Calculated properties

1. AgAsSe₂ (R3̄m), at p = 1.5 GPa: r²SCAN+D3(BJ) DOS within ~0.2 eV of E_F 0.070 states/eV per atom
2. FePd (iron palladium) (R3̄m): r²SCAN V/N 13.8 Å³ per atom
3. ScPb₂PS₆ (Fm3̄m): optB86b-vdW DOS within ~0.2 eV of E_F 0.480 states/eV per atom
4. HgCuAs (P4/nmm), at p = 1.5 GPa: r²SCAN theoretical band gap E_g 0.00 eV